Computed values

Q: What does AK13 give for MgLi2Sr2O2Se2 (I4/mmm)?
A: The calculated minimum vertical band gap is 4.763 eV.

Task: estimate the r2SCAN0 result for Mg2ZnN2 (I4/mmm) (-3.6% biaxial strain in the (100) plane).
Answer: calculated minimum vertical band gap 2.046 eV

Task: estimate the TASK result for HgCs2SiSe4 (I-42m).
Answer: calculated minimum vertical band gap 2.630 eV

Q: What does vdW-DF-cx give for TaAlBa2O6 (Fm-3m) (at p = 15 GPa)?
A: The calculated minimum vertical band gap is 3.667 eV.

Task: estimate the DFT-HSE06 result for Rb2KTcO4 (I-4) (at 5 GPa).
Answer: calculated minimum vertical band gap 2.768 eV

Task: estimate the DFT-PBEsol result for SrCuH3 (Cmc21) (at 2.5 GPa).
Answer: calculated minimum vertical band gap 1.012 eV

Task: estimate the evGW0@r2SCAN result for Zn3STe2 (Imm2).
Answer: calculated minimum vertical band gap 2.441 eV

Q: What does DFT-HSE06 give for ordered In0.125Ga0.375Al0.5As (R3m) (in the InGa3Al4P8 lattice)?
A: The calculated minimum vertical band gap is 1.844 eV.